## LiPaSnS4 (space group Imma)
r2SCAN+rVV10 shifted to the HSE06 gap results
refractive index at 589 nm (along a): 2.74
refractive index at 589 nm (along b): 3.19
refractive index at 589 nm (along c): 2.98

## orthorhombic Mo₂YF₁₁ (space group Ibam, orthorhombic)
r2SCAN+U results
formation energy: -3.20 eV per atom

## tetragonal Ca₄GeAs (space group P4/mmm, tetragonal)
r2SCAN results
shear modulus: 26.5 GPa
Young's modulus: 65.3 GPa
Poisson ratio: 0.23
density: 2.90 g/cm³
hydrostatic bulk modulus: 40.8 GPa
universal anisotropy index: 0.62

## monoclinic Zn₄Si₂O₉H₂ (space group Cm, monoclinic)
r2SCAN results
mean Bader charge (Zn): 1.37 e
mean Bader charge (H): 0.59 e
mean Bader charge (Si): 3.32 e
mean Bader charge (O): -1.48 e

## C18H22N4O4 (space group P-1)
r2SCAN+rVV10 results
bulk over shear modulus: 2.12
longitudinal sound speed: 4.78 km/s
transverse sound speed: 2.57 km/s
mean sound speed: 2.87 km/s
Debye temperature: 417 K
minimum lattice thermal conductivity: 1.3 W/(m K)

## tetragonal Rh₂ScSr (space group P4/mmm, tetragonal)
r2SCAN results
electrons per atom (filled shells, Sc 3d): 1.7
band centre from the Fermi level (filled shells, Sc 3d): -2.29 eV
electrons per atom (filled shells, Rh 4d): 8.7
band centre from the Fermi level (filled shells, Rh 4d): -1.97 eV

## rhombohedral Ca₂NaKCl₆ (space group R3, rhombohedral)
r2SCAN+rVV10 shifted to the HSE06 gap results
refractive index at 589 nm (across c): 1.64
refractive index at 589 nm (along c): 1.63

## monoclinic AlAg₃Sr₂ (space group Cm, monoclinic)
r2SCAN results
nearest neighbours (Ag–Al): 2.71 Å
nearest neighbours (Sr–Ag): 3.24 Å

## Sr2Ir2GaSi (space group P4mm)
r2SCAN results
formation energy: -0.71 eV per atom

## orthorhombic RhTa₅ (space group Cmmm, orthorhombic)
r2SCAN results
formation energy: -0.21 eV per atom

## trigonal Y₂Rb₂Se₃S (space group P3m1, trigonal)
HSE06 results
calculated least direct gap: 3.61 eV
calculated band gap with spin-orbit coupling: 2.61 eV
calculated least direct gap with spin-orbit coupling: 3.54 eV

## monoclinic CrInK₂Br₆ (space group P2₁/c, monoclinic)
r2SCAN+U+rVV10 results
volume: 31.1 Å³ per atom